Mo(110)/wz-Al0.67Sc0.33N(0001)/Mo(110) heterostructure under short-circuit conditions, 8 cation planes thick, ordered alloy with zigzag chains of the rarer cation, bcc Mo strained to fit the film, single domain, with Y in place of all the outermost cations at its top interface, polarized away from the top interface by PBEsol with a finer k-mesh on r2SCAN+rVV10 geometries (remark: the same calculation in HSE06 missed its lab check; carriers spilled into the film in r2SCAN+rVV10, so barriers and fields reflect a pinned band edge, not the interface) -> Φn (P pointing away from the interface) -0.45 eV, electron Schottky barrier height with polarization pointing toward the interface 1.31 eV, φBp at the interface where P points from the electrode into the film 3.36 eV, hole barrier height for polarization directed toward the interface 1.60 eV